| formula | symmetry | system | theory | remark | result |
|---|---|---|---|---|---|
| beta-Si3N4 | P63/m | N on Si's site, charge -3, C1 symmetry, atom: the defect's N, with 2 N and 1 Si as neighbours | r²SCAN | further local modes may be missing | maximum eigenvalue of the atom's 3×3 on-site Hessian block (all other atoms frozen) 21.8 eV/Å²; self-force constant along the middle principal axis with the rest of the lattice frozen 17.0 eV/Å²; lowest eigenvalue of the single-atom Hessian (all other atoms frozen) 8.03 eV/Å² |
| Si(100)-(2×1) with the dangling bond of each dimer atom saturated by H | - | band of the wag of CH2 bonded to C and N (mixed with the umbrella of CH3 bonded to C; one mode per cell) at the reacting site after the step Si-H* + Hf(NEtMe)4 → Si-NEtMe* + HfH(NEtMe)3, 1.2 nm² supercell | r²SCAN+rVV10 | the product may have lower forms | harmonic frequency ω 1374 1/cm |
| substitution step from [TeOF4(OH)]⁻ to [TeOF5]⁻ in water (HF consumed, H2O released) | - | - | ωB97M-V/SMD//B3LYP-D4 with 12 explicit outer waters plus a DLPNO-CCSD(T) correction found without them | not checked against measurements, and ωB97M-V/SMD's mean absolute error on binding constants is 1.8 log units | log K at 25 °C -4.3 |
| initially bare Ir(111), after adsorbing 1.3 Cl per nm² | - | reaction HCl(g) → Cl(surface) + 1/2 H2(g), 0.76 nm² cell | rev-vdW-DF2//r²SCAN+rVV10 | r2SCAN+rVV10 missed its lab check | avg. reaction energy, zero to current coverage -0.92 eV |
| bare amorphous InGaZnO4 | - | etch step *In + *OH + HCl(g) → *In-Cl + H2O(g) (HCl turning OH into H2O, with its Cl going to In; once the site has reacted with 1 HCl), 1.16 nm² cell | ωB97M-V//r²SCAN+rVV10 | not checked against measurements; one patch of a glass that a learned potential made; the reference surface relaxed to a lower form | adsorption energy before reaction (negative if bound) -0.58 eV |
| hydroxylated α-Al2O3(0001) (15.3 bridging OH/nm²) | - | C atom (bonded to 3 H and C; one of 3 alike) of intact adsorbed GaEt3, 0.73 nm⁻² coverage | PBEsol ΔSCF on r²SCAN+rVV10 geometries | not checked against measurements | C 1s core-level shift with respect to C bound to 3 H and one C in gas-phase triethylgallium -1.48 eV |
| hcp cadmium metal | - | DFT-r2SCAN optimised crystal structure | LAK | - | vF (Fermi-surface average) 15.9 ×10⁵ m/s |
| zb-GaN:Ca,Ta with Ca on 33.3% and Ta on 16.7% of cation sites | - | fully relaxed Ga24Ca16Ta8N48 supercell, one special quasi-random structure | r²SCAN+rVV10 | not checked against measurements | a-axis lattice parameter 4.795 Å |
| the aqueous reaction Si(CH3)2(OSiH3)2 + H2O → Si(OH)(CH3)2(OSiH3) + SiH3(OH) | - | undissociated molecules at 1 mol/L in pure water, no explicit solvent | ωB97M-V/SMD//B3LYP-D4 | checked against only a few measurements | ΔG_rxn at 25 °C 7.5 kJ mol⁻¹; electronic reaction energy 20.8 kJ mol⁻¹ |
| solid Ru(C6H8)(C6H6) (C6H8 has SMILES C1=CCCC=C1) | - | crystalline molecular solid of P212121 symmetry, 4 formula units per primitive unit cell | PBE0-D4//rev-vdW-DF2 | the same calculation in rev-vdW-DF2 missed its lab check on differences between like compounds | electronic sublimation energy (no vibrational corrections) 89.0 kJ mol⁻¹; molar enthalpy of sublimation at T = 298 K 82.9 kJ mol⁻¹; van der Waals (D4) contribution to the static-lattice sublimation energy 97.9 kJ mol⁻¹ |
| cubic tantalum metal | Im-3m, no. 229 | P replacing Ta at the coherent twin interface with (112) twin plane, after shear displacement parallel to the boundary plane, starting from the ideal structure | PBEsol on r²SCAN geometries | not checked against measurements; the reference site may not be converged | E_seg at the site nearest the fault plane, negative for binding -0.287 eV; segregation energy at the lowest-energy site near the fault (negative = bound) -0.400 eV |
| oxygen vacancy in amorphous Ga–Zn–O (Ga:Zn = 5:1) | - | 174-atom supercell, sample 2 | r²SCAN + transition-state theory | a learned potential made the glass; not checked against measurements | diffusion activation energy of the defect (charge state +2, 100–400 °C) 1.46 eV; log₁₀(D₀ / cm² s⁻¹) for charge state +2, 100–400 °C -1.7 |
| wurtzite AlN carrying Mg on the cation sublattice at 8.33% site occupancy and O on the anion sublattice at 8.33% site occupancy | - | zero stress, one Al44Mg4N44O4 SQS supercell, best unconstrained minimum-energy path found for switching 48 f.u. | r²SCAN+rVV10 | not checked against measurements | switching barrier Eb 80.8 meV per formula unit |
| the aqueous cleavage of the Ga-Sb bond of GaCl2(H2O)-SbH2 (a cluster model of GaSb) by OH⁻ | - | 3 further explicit waters, etchant at 1 mol/L, hydrolysis | r²SCAN-D4/SMD//B3LYP-D4 | this method missed its lab check; the change with temperature is unreliable; the metal has fewer neighbors than in many solids, so may react far more easily than its film; the metal may hold too few waters; ωB97M-V's barriers on metals are below measured ones | per-bond log10 TST rate (rate in s⁻¹) for 1 M etchant at T = 80 °C -10.3 |
| the gas-phase reaction HfCp2Cl2 + SiH(OSiH3)3 → Hf(Si(OSiH3)3)Cp2Cl + HCl | - | second reactant: a molecular model of a hydride; surface modeled: silica | ωB97X-D3(BJ) | - | Hf-Si distance (new bond, first product) 2.66 Å; MBO(Hf–Si) for the new bond in the first product 0.85; Hirshfeld partial charge on the Hf atom of the first product 0.42 e; distance between the newly bonded H and Cl atoms in the second product 1.28 Å; H–Cl Mayer bond order in the second product (new bond) 0.99 |
| bare Pt(111) | - | MoCl5 adsorbed on a full inhibitor layer of 3-hexyne (bound by hexyne → C6H9* + ½ H2; 3.0 per nm²), less one molecule per cell,, 1.67 nm² cell | r²SCAN+rVV10 | not checked against measurements | molecular ΔE_ads (negative for binding) -2.08 eV |
| 1st TS of Si-N scission in SiBN wet etching (etchant HF, water solvent, cluster model Si(OH)3-NHBH2) | - | 3 further explicit waters, etchant at 1 mol/L, associative path; at this point: Si-F forms and H transfer | B3LYP-D4/C-PCM | - | r(Si–N_leaving) 1.746 Å; imaginary-mode frequency νi (magnitude) 188 1/cm; Si-F distance (forming bond) 2.191 Å; angle of the bond being formed to the leaving-group bond 81 deg |
| MoSi2 | I4/mmm | Sb on Mo's site | PBEsol + defect scattering theory | not checked against measurements; only the initial slope, as a whole at.% may add far less; may not be converged with the cell's size | Δρ0,avg/c in the dilute limit 397 μΩ cm per at.% |
| polar orthorhombic (Pca21) HfO2 with Ce on 6.25% of the cation sites | - | (001) film at +2% biaxial strain, one quasi-random Hf30Ce2O64 cell, uniform polarization reversal through the tetragonal structure | r²SCAN | not checked against measurements; the tetragonal structure is no minimum here, so the path may pass by others | energy of the switched state relative to the initial state, with the dopant sites unchanged 3.3 meV per formula unit; c-axis spontaneous polarization, half the polarization change on switching 41.4 μC/cm² |
| NH3(a) + I(a) → NH2(a) + HI(a) on Al3Ti(110) (Al-terminated) | - | - | harmonic transition-state theory on optB88-vdW//rev-vdW-DF2 | the same calculation in rev-vdW-DF2 missed its lab check on barriers | log10 of the reverse reaction rate per site in s⁻¹ at unit coverages and 300 °C 8.8 |
| O2 adsorbed on amorphous SiO2 with 2.1 OSiMe3 and 2.1 OH per nm² | - | coverage 0.69 per nm², intact | ωB97M-V//r²SCAN+rVV10 | not checked against measurements; one small patch, and a learned potential made the glass; the surface is metastable, as it has a lower form; at best metastable, as a reacted form is lower in r2SCAN+rVV10 | adsorption energy (negative if bound) -0.18 eV |
| gas-phase DEA channel Si(SiH3)2 + e⁻ → Si(SiH3) + SiH3⁻ | - | - | CCSD(T)//ωB97X-D3(BJ) | not checked against measurements | 0 K thermochemical threshold energy 1.28 eV |
| orthorhombic palladium monosilicide | Pnma, no. 62 | at stoichiometry | PBEsol + transition-state theory with r²SCAN vibrations | the same calculation in r2SCAN missed its lab check on diffusion in compounds; a lower path may exist | activation energy for net-transport (not tracer) diffusion of Pd along the b axis at 300 °C 2.53 eV; log10 of the mass-transport (non-tracer) diffusion coefficient of Pd along the b axis in cm²/s at 100 °C -35.8; log10 of the mass-transport (non-tracer) diffusion coefficient of Pd along the b axis in cm²/s at 300 °C -23.9; log10 of the mass-transport (non-tracer) diffusion coefficient of Pd along the b axis in cm²/s at 400 °C -20.6 |
| bcc Mo(110)/N/bcc Mo(110) junction with 12.5 N atoms per nm² | - | from bottom to top, no twist between close-packed directions | r²SCAN | this method missed its lab check; an idealized interface | minimum work of separation 3.22 J/m² |
| In3AlAs4 | P-43m | interstitial Ru, an ordered alloy | G₀W₀@r²SCAN + r²SCAN+rVV10 relaxation energies | a lower state may be missing; spin-orbit coupling matters here, and is left out; less sure for a partly filled d or f shell; not converged with the cell's size; not checked against measurements | E(+2/+1) - E_VBM 0.50 eV |
| substitutional Y on the Hf site with a paired O vacancy at the 180° domain boundary on the (010) plane in polar Pca2₁ HfO2 | - | unreversed tetragonal mode, in-register polar layers, q = +1, pair at nonpolar parent positions (0, 0, 0) and (0.25, -0.25, -0.25), O site (CN = 3), ADW = 53 Å² per pair | LDA on r²SCAN+rVV10 geometries | not checked against measurements; uncorrected for its images' field, which can attract the wall; the defect changes its form as the wall passes | absolute domain-to-domain energy difference of the defect 0.100 eV |
| cyclo[C(CH2CH3)(SiI)CHCHCHCH](ads) → cyclo[C(CH2CH3)(Si)CHCHCHCH](ads) + I(ads) over Si-terminated CoSi2 (111) | - | - | RPBE//rev-vdW-DF2 | not checked against measurements | reaction energy at infinite separation of the adsorbed species -0.92 eV |
| amorphous In-Ga-Zn oxide (In:Ga:Zn = 5:1:3) | - | O atom (bonded to 2 In and 1 Ga; 2.91 Å from the defect) at an O vacancy holding two H (charge 0; as two H on metals; the missing O was bonded to 3 In and 1 Zn; nearest metals In at 1.9 Å, In at 2.5 Å, In at 2.5 Å, Zn at 2.6 Å and In at 3.6 Å) | HSE06 on r²SCAN geometries | such values missed their lab check; a learned potential made the glass | nuclear quadrupole coupling constant C_Q of ¹⁷O 5.44 MHz |
| amorphous multicomponent oxide with In, Ga and Zn cations in a mole ratio of 2:1:2 | - | In atom (neighbours O at 2.06, 2.09, 2.12, 2.17 and 2.29 Å; nearest metal In at 3.00 Å; 2.29 Å from the defect) at an O vacancy (charge +1; the missing O was bonded to 2 In and 2 Zn; nearest metals In at 2.3 Å, In at 2.3 Å, Zn at 2.7 Å, Zn at 3.1 Å and In at 3.7 Å) | r²SCAN | a learned potential made the glass; it may ionize in a larger cell; this form is never the stable one in HSE06 | s contribution to the local spin moment in the PAW sphere 0.008 electrons; on-site p spin magnetisation within the PAW radius 0.002 electrons; d-projected spin population within the atomic PAW sphere 0.001 electrons |
| gaseous Ni(CO)(PF3)⁺ | - | doublet, cation of: carbonyl(trifluorophosphine)nickel | ωB97X-D3(BJ) | - | zero-point energy EZP 0.509 eV; lowest harmonic frequency 50 1/cm; highest harmonic frequency ω_max 2334 1/cm |
| aqueous-phase scission of the germanium–silicon bond in GeH2(SiH3)-SiH3 (a molecular model for SiGe) by NH3 | - | direct reaction in 1 M etchant without forming an adduct, 3 extra explicit solvent waters | ωB97M-V/SMD//B3LYP-D4 | this method missed its lab check; the change with temperature is unreliable; ωB97M-V's barriers for Ge and SiGe are far above those from measured etch rates | Gibbs free energy barrier at 80 °C (largest rise from the reactants or any preceding minimum) 186.3 kJ mol⁻¹; per-bond log10 TST rate (rate in s⁻¹) for 1 M etchant at T = 80 °C -14.7 |
| Ir65N35 in amorphous form | - | melt-quench model | r²SCAN on PBEsol geometries | some light atoms bonded to each other; partly a metal with trapped N2 molecules; its elements have begun to separate, so it may depend on the cell's size; not fully relaxed; a learned potential made the glass | approximate fraction of the projected DOS at the Fermi energy on Ir atoms 94 %; approximate fraction of the projected DOS at the Fermi energy on N atoms 6 % |